Q: What does DFT-r2SCAN give for a vacancy of Ge in α-quartz GeO2 (space group P3121) (net spin 1 μB at charge -1 and 0 μB at charge -2, in a metastable form at charge -1) (remark: one charge is never the lowest (negative U); one vibration describes it poorly; such barriers missed their lab check, and real ones can be far lower)?
A: The classical e⁻ capture barrier (CCD curve crossing, q_initial = -1) is 0.02 eV.

Task: estimate the DFT-r2SCAN result for the (H_{i}–S_{N}) defect complex in wurtzite gallium nitride (space group P6_3mc) (total magnetic moment 1 μB for q = +1 and 0 μB for q = 0, metastable configuration at q = +1) (remark: one charge is never the lowest (negative U); the pair isn't bound at some charges; from an extrapolated curve; such barriers missed their lab check, and real ones can be far lower).
Answer: ΔEb for hole capture, q = 0 (classical, from potential energy curves along the configuration coordinate) 0.01 eV

Task: estimate the HISS result for C on Si's site next to Mg on Si's site in 4H-SiC (space group P63mc) (on the hexagonal site of Si and the quasi-cubic site of Si, net spin 2 μB at charge 0 and 1 μB at charge -1, in a metastable form at charge -1) (remark: the spin is unsure; from an extrapolated curve; such barriers missed their lab check, and real ones can be far lower).
Answer: classical e⁻ capture barrier (CCD curve crossing, q_initial = 0) 2.28 eV and ΔEb for hole capture, q = -1 (classical, from potential energy curves along the configuration coordinate) 0.21 eV

Q: What does DFT-HSE06 give for the point defect Se_{O} in monoclinic zirconia (O site with 3 Zr ligands, mean bond length 2.09 Å, net spin moment 0 μB when the charge is +4 and 1 μB when it is +3, metastable geometry at charge +4) (remark: it has rearranged away from the named sites; one charge is never the lowest (negative U); the host also self-traps holes; such barriers missed their lab check, and real ones can be far lower)?
A: The ΔEb for hole capture, q = +3 (classical, from potential energy curves along the configuration coordinate) is 0.00 eV and the Marcus hole-capture barrier, q = +3 is 0.02 eV.

Q: What does HISS give for the point defect Ti_{Zn} in zinc-blende ZnSe (total magnetization (μB): 1 for q = +1, 2 for q = 0) (remark: such barriers missed their lab check, and real ones can be far lower)?
A: The classical e⁻ capture barrier (CCD curve crossing, q_initial = +1) is 0.97 eV, the Eb (Marcus), electron capture, q = +1 is 0.90 eV, the ΔEb for hole capture, q = 0 (classical, from potential energy curves along the configuration coordinate) is 0.71 eV and the Marcus hole-capture barrier, q = 0 is 0.66 eV.

Q: What does DD-r2SCAN give for N on O's site in hexagonal La2O3 (space group P-3m1) (net spin 0 μB at charge +1 and 1 μB at charge 0, in a metastable form at charge +1) (remark: one charge is never the lowest (negative U); a lower electronic state was found; the carrier changes its orbital on the way; one vibration describes it poorly; the host also self-traps holes; from an extrapolated curve; such barriers missed their lab check, and real ones can be far lower)?
A: The ΔEb for hole capture, q = 0 (classical, from potential energy curves along the configuration coordinate) is 0.16 eV.

Task: estimate the HISS result for interstitial O in HfZrO4 (space group Pc) (net spin 0 μB at charge +2 and 1 μB at charge +1, in a metastable form at charge +2) (remark: a lower electronic state was found; one charge is never the lowest (negative U); one vibration describes it poorly; from an extrapolated curve; such barriers missed their lab check, and real ones can be far lower).
Answer: classical e⁻ capture barrier (CCD curve crossing, q_initial = +2) 0.06 eV

Task: estimate the DD-r2SCAN result for the (K_{i}–C_{O}) defect complex in low quartz (silica) (total magnetization (μB): 1 for q = 0, 0 for q = -1) (remark: such barriers missed their lab check, and real ones can be far lower).
Answer: classical e⁻ capture barrier (CCD curve crossing, q_initial = 0) 2.17 eV and Eb (Marcus), electron capture, q = 0 2.15 eV

Q: What does DFT-r2SCAN give for the point defect C_{O} in alpha-alumina (total magnetic moment 0 μB for q = +6 and 1 μB for q = +5, metastable configuration at q = +6) (remark: it has rearranged away from the named sites; one charge is never the lowest (negative U); the same atoms are lower as another defect; an unsure charge correction; the carrier changes its orbital on the way; such barriers missed their lab check, and real ones can be far lower)?
A: The ΔEb for hole capture, q = +5 (classical, from potential energy curves along the configuration coordinate) is 0.60 eV and the Marcus hole-capture barrier, q = +5 is 0.52 eV.

Task: estimate the DFT-HSE06 result for F on O's site in wurtzite BeO (space group P63mc) (net spin 1 μB at charge 0 and 0 μB at charge -1) (remark: one charge is never the lowest (negative U); such barriers missed their lab check, and real ones can be far lower).
Answer: classical e⁻ capture barrier (CCD curve crossing, q_initial = 0) 0.00 eV and Eb (Marcus), electron capture, q = 0 0.00 eV

Q: What does DD-r2SCAN give for Co on Ti's site in rutile TiO2 (space group P42/mnm) (net spin 3 μB at charge +2 and 2 μB at charge +1) (remark: the same atoms are lower as another defect; one charge is never the lowest (negative U); the carrier changes its orbital on the way; depends on the cell's size; the host also self-traps holes; from an extrapolated curve; such barriers missed their lab check, and real ones can be far lower)?
A: The ΔEb for hole capture, q = +1 (classical, from potential energy curves along the configuration coordinate) is 0.05 eV and the Marcus hole-capture barrier, q = +1 is 0.05 eV.

Q: What does DD-r2SCAN give for Cu on Si's site in Si2N2O (space group Cmc21) (net spin 2 μB at charge -1 and 1 μB at charge -2) (remark: such barriers missed their lab check, and real ones can be far lower)?
A: The ΔEb for hole capture, q = -2 (classical, from potential energy curves along the configuration coordinate) is 2.48 eV and the Marcus hole-capture barrier, q = -2 is 2.03 eV.

Task: estimate the DD-r2SCAN result for the (F_{O}–Ba_{Hf}) defect complex in m-hafnium oxide (O site type: 3 × Hf at mean 2.08 Å, spin polarization 0 μB at q = +1 and 1 μB at q = 0) (remark: one charge is never the lowest (negative U); from an extrapolated curve; such barriers missed their lab check, and real ones can be far lower).
Answer: classical e⁻ capture barrier (CCD curve crossing, q_initial = +1) 0.04 eV and Eb (Marcus), electron capture, q = +1 0.15 eV

Q: What does DFT-r2SCAN give for the point defect V_{Ga} in zinc-blende gallium antimonide (total magnetization (μB): 1 for q = -2, 0 for q = -3) (remark: depends on the cell's size; from an extrapolated curve; such barriers missed their lab check, and real ones can be far lower)?
A: The ΔEb for hole capture, q = -3 (classical, from potential energy curves along the configuration coordinate) is 1.13 eV.

Task: estimate the DFT-HSE06 result for Au on Si's site next to Bi on Si's site in diamond cubic Si (space group Fd-3m) (net spin 3 μB at charge +1 and 2 μB at charge 0, in a metastable form at charge 0) (remark: the spin is unsure; from an extrapolated curve; such barriers missed their lab check, and real ones can be far lower).
Answer: classical e⁻ capture barrier (CCD curve crossing, q_initial = +1) 2.04 eV

Task: estimate the DFT-r2SCAN result for the point defect Re_{Al} in w-aluminum nitride (total magnetization (μB): 0 for q = +4, 1 for q = +3) (remark: an unsure charge correction; one charge would lose its carrier to a band; such barriers missed their lab check, and real ones can be far lower).
Answer: ΔEb for hole capture, q = +3 (classical, from potential energy curves along the configuration coordinate) 0.36 eV and Marcus hole-capture barrier, q = +3 0.36 eV

Task: estimate the DFT-r2SCAN result for the point defect Ca_{Sn} in rutile tin dioxide (space group P4_2/mnm) (total magnetization (μB): 2 for q = 0, 1 for q = -1) (remark: the spin is unsure; a lower electronic state was found; such barriers missed their lab check, and real ones can be far lower).
Answer: classical e⁻ capture barrier (CCD curve crossing, q_initial = 0) 1.03 eV, Eb (Marcus), electron capture, q = 0 1.37 eV, ΔEb for hole capture, q = -1 (classical, from potential energy curves along the configuration coordinate) 0.06 eV and Marcus hole-capture barrier, q = -1 0.06 eV

Q: What does DFT-r2SCAN give for the (H_{i}–Ca_{Ga}) defect complex in beta-gallium oxide (Ga site type: 6 × O at mean 2.00 Å, spin polarization 1 μB at q = +1 and 0 μB at q = 0) (remark: one charge would lose its carrier to a band; the host also self-traps holes; from an extrapolated curve; such barriers missed their lab check, and real ones can be far lower)?
A: The ΔEb for hole capture, q = 0 (classical, from potential energy curves along the configuration coordinate) is 0.14 eV and the Marcus hole-capture barrier, q = 0 is 0.14 eV.

Task: estimate the HISS result for the point defect Ag_{Si} in zinc-blende Si0.5Ge0.5 (ordered-alloy cell, N↑ − N↓ equivalent to 2 μB with defect charge -1 and 1 μB with defect charge -2) (remark: the spin is unsure; from an extrapolated curve; such barriers missed their lab check, and real ones can be far lower).
Answer: classical e⁻ capture barrier (CCD curve crossing, q_initial = -1) 0.05 eV and ΔEb for hole capture, q = -2 (classical, from potential energy curves along the configuration coordinate) 1.93 eV

Task: estimate the DD-r2SCAN result for the point defect Pd_{Ga} in zinc-blende gallium phosphide (space group F-43m) (total magnetization (μB): 1 for q = -2, 0 for q = -3) (remark: such barriers missed their lab check, and real ones can be far lower).
Answer: classical e⁻ capture barrier (CCD curve crossing, q_initial = -2) 0.05 eV and Eb (Marcus), electron capture, q = -2 0.04 eV

Q: What does DFT-r2SCAN give for B on Ga's site next to a vacancy of As in zinc-blende GaAs (space group F-43m) (net spin 0 μB at charge +1 and 1 μB at charge 0, in a metastable form at charge 0) (remark: from an extrapolated curve; such barriers missed their lab check, and real ones can be far lower)?
A: The ΔEb for hole capture, q = 0 (classical, from potential energy curves along the configuration coordinate) is 0.44 eV.

Task: estimate the HISS result for the point defect Pt_{Mg} in rock-salt magnesium oxide (total magnetization (μB): 2 for q = 0, 1 for q = -1) (remark: from an extrapolated curve; such barriers missed their lab check, and real ones can be far lower).
Answer: classical e⁻ capture barrier (CCD curve crossing, q_initial = 0) 0.08 eV

Task: estimate the DFT-r2SCAN result for Cr on In's site in zinc-blende InP (space group F-43m) (net spin 3 μB at charge 0 and 4 μB at charge -1) (remark: from an extrapolated curve; such barriers missed their lab check, and real ones can be far lower).
Answer: classical e⁻ capture barrier (CCD curve crossing, q_initial = 0) 0.00 eV and ΔEb for hole capture, q = -1 (classical, from potential energy curves along the configuration coordinate) 0.77 eV

Q: What does HISS give for the point defect Te_{O} in c-indium oxide (total magnetic moment 0 μB for q = +6 and 1 μB for q = +5, metastable configuration at q = +6) (remark: it has rearranged away from the named sites; a lower state was found; one charge is never the lowest (negative U); an unsure charge correction; one vibration describes it poorly; the host also self-traps holes; such barriers missed their lab check, and real ones can be far lower)?
A: The ΔEb for hole capture, q = +5 (classical, from potential energy curves along the configuration coordinate) is 0.01 eV.